Calculated properties

According to rev-vdW-DF2, the band of the Si-O stretch of O bonded to Ru and Si (mixed with the motion of the slab's own bonds; one mode per cell) at the reacting site after the step O-H* + Ru(EtCp)(dmpd) → O-Ru(dmpd)* + EtCpH (dmpd = 2,4-dimethylpentadienyl) on α-cristobalite SiO2(101) with 4.9 single silanols per nm² (1.6 nm² cell) (remark: not checked against measurements; the product may have lower forms) has an infrared band strength per cell for out-of-plane polarisation of 210 km/mol.
At the GGA-PBEsol level, the band of the C-H stretch of CH3 bonded to N (the higher in wavenumber of 2 such; one mode per cell) at the reacting site after the step N-H* + Hf(NMe2)4 → N-Hf(NMe2)3* + HNMe2 on β-Si3N4(10-10) with NH2 and NH coverages of 4.5 and 4.5 nm⁻² (cell area 1.3 nm²) (remark: not checked against measurements; the product may have lower forms; rough, from few k-points) shows a per-cell infrared absorption intensity summed over x and y in the surface plane of 0.4 km/mol.
According to GGA-PBEsol, the band of the O-H stretch of hydrogen-bonded OH bonded to two Al (the lower in wavenumber of 2 such; 3 modes per cell) at the reacting site before the step O-SiMe3* + ZnEt2 → O-ZnEt* + SiMe3Et (earlier: SiMe3(NMe2) binds at O-H and loses NMe2 as HNMe2) on hydroxylated α-Al2O3(0001), with 15.3 bridging OH per nm² (1.4 nm² cell) (remark: not checked against measurements; rough, from few k-points) has a per-cell infrared absorption intensity summed over x and y in the surface plane of 2000 km/mol.
At the GGA-PBEsol level, the band of the O-H stretch of OH bonded to Ga (one mode per cell) at the reacting site before the step O-H* + MoO2Cl2 → O-MoO2Cl* + HCl on amorphous InGaZnO4 with 6.9 OH per nm² (1.2 nm² cell) (remark: not checked against measurements; one small patch, and a learned potential made the glass; rough, from few k-points) shows a per-cell infrared absorption intensity summed over x and y in the surface plane of 14 km/mol.
According to GGA-PBEsol, the band of the rock of CH3 bonded to N (the 3rd highest in wavenumber of 3 such; one mode per cell) at the reacting site before the step SiMe3* → SiMe2* + Me* (earlier: SiMe3(NMe2) dissociates at its bond to NMe2) on clean Al(111) (cell area 1.1 nm²) (remark: not checked against measurements) has an infrared band strength per cell for out-of-plane polarisation of 0.0 km/mol.
According to r2SCAN+rVV10, the band of the rock of NH2 bonded to Al (mixed with the wag of NH2 bonded to Al; the higher in wavenumber of 2 such; one mode per cell) at the reacting site after the step N-H* + HfCl4 → N-HfCl3* + HCl on AlN(10-10), with one NH2 on each top Al and one H on each top N (0.9 nm² cell) (remark: not checked against measurements; noisy force constants; the product may have lower forms) has an infrared band strength per cell for out-of-plane polarisation of 0.5 km/mol.
At the GGA-PBEsol level, the band of the O-H stretch of hydrogen-bonded OH bonded to Si (2 modes per cell) at the reacting site after the step O-H* + MoO2Cl2 → O-MoO2Cl* + HCl on Si0.5Ge0.5(100) with OH at each dimer's Si site and H at its Ge site, arranged on alternate sides of the dimer row (cell area 1.2 nm²) (remark: not checked against measurements; one random arrangement of the alloy; the product may have lower forms; rough, from few k-points) shows a per-cell infrared absorption intensity summed over x and y in the surface plane of 2500 km/mol.
According to GGA-PBEsol, the band of the bend of SiH bonded to three Si (8 modes per cell) at the reacting site after the step SnCl4(g) → SnCl3* + Cl* (at two bonded surface atoms (bare Si and bare Si)) on otherwise H-passivated (110) surface of Si (cell area 1.3 nm²) (remark: not checked against measurements; the product may have lower forms; rough, from few k-points) has a per-cell infrared absorption intensity summed over x and y in the surface plane of 2000 km/mol.
At the GGA-PBEsol level, the band of the bend of OH bonded to two Hf (mixed with the bend of CH bonded to two C and Ru; the 2nd highest in wavenumber of 4 such; one mode per cell) at the reacting site after the step O-H* + RuCp2 → O-Ru(C5H5)* + CpH on hydroxylated m-HfO2(-111) with 2.3 terminal and 2.3 bridging OH groups per nm² (cell area 1.3 nm²) (remark: not checked against measurements; the product may have lower forms; rough, from few k-points) shows a per-cell infrared absorption intensity summed over x and y in the surface plane of 77 km/mol.
According to GGA-PBEsol, the band of the wag of H bonded to B and Ge (mixed with the rock of BH2 bonded to two Ge; twist of BH2 bonded to two Ge; one mode per cell) at the reacting site after the step B2H6(g) → BH3* + BH3(g) (at the two atoms of one dimer (bare Ge and bare Ge)) on Ge (001) (2×1 phase, H-capped elsewhere) (cell area 2.6 nm²) (remark: not checked against measurements; the product may have lower forms; rough, from few k-points) has a per-cell infrared absorption intensity summed over x and y in the surface plane of 120 km/mol.
At the rev-vdW-DF2 level, the band of the umbrella of CH3 bonded to Pt (the lower in wavenumber of 2 such; 2 modes per cell) at the reacting site after the step Pt(MeCp)Me3 → C9H15Pt* + H* (Pt(MeCp)Me3 dissociates at a C-H bond of the ring's methyl) on clean Ru(0001) (cell area 1.0 nm²) (remark: not checked against measurements; the product may have lower forms) shows an infrared band strength per cell for out-of-plane polarisation of 0.0 km/mol.
According to r2SCAN+rVV10, the band of the C-C stretch of CH bonded to two C and Mo (mixed with the bend of CH bonded to two C and two Mo; C-C stretch of CH bonded to two C and two Mo; the 2nd highest in wavenumber of 3 such; one mode per cell) at the reacting site after the step C5H5* → C5H4* + H* (earlier: Cp is adsorbed alone) on bare Mo(110) (1.1 nm² cell) (remark: not checked against measurements; the product may have lower forms) has an infrared band strength per cell for out-of-plane polarisation of 0.0 km/mol.
According to r2SCAN+rVV10, the band of the rock of CH3 bonded to C (mixed with the twist of CH2 bonded to C and Ir; the highest in wavenumber of 3 such; 2 modes per cell) at the reacting site after the step ZnEt* → Zn* + Et* (earlier: ZnEt2 dissociates at its bond to Et) on clean Ir(111) (cell area 1.0 nm²) (remark: not checked against measurements; noisy force constants; the product may have lower forms) has an infrared band strength per cell for out-of-plane polarisation of 0.1 km/mol.
At the GGA-PBEsol level, the band of the symmetric C-H stretch of CH3 bonded to N (2 modes per cell) at the reacting site after the step SiMe3(NMe2) → SiMe3* + NMe2* on bare Au(111) (1.2 nm² cell) (remark: not checked against measurements; the real surface's full reconstruction is left out; the product may have lower forms) shows an infrared band strength per cell for out-of-plane polarisation of 5.6 km/mol.
According to GGA-PBEsol, the band of the S-H stretch of weakly hydrogen-bonded SH2 bonded to Zn (the 2nd highest in wavenumber of 4 such; one mode per cell) on sphalerite-type ZnS(110) with a 2:1 mix of molecular and dissociated (SH + H) H2S, totaling one molecule per surface Zn (cell area 1.2 nm²) (remark: not checked against measurements) has an infrared band strength per cell for out-of-plane polarisation of 0.7 km/mol.